DFT results

Sr2CuN2 (strontium copper nitride) (I4/mmm)
functional: PBEsol+SOC
D(E) averaged from about 0.2 eV below to about 0.2 eV above E_F: 0.750 states/eV per atom